First-principles data

wurtzite AlN (space group P63mc), Zr on Al's site next to interstitial H, charge -1, Cs symmetry | HSE06 at r2SCAN's lattice | interatomic distance d_H–Al from the defect H, averaged over 2 adjacent Al atoms: 1.779 angstrom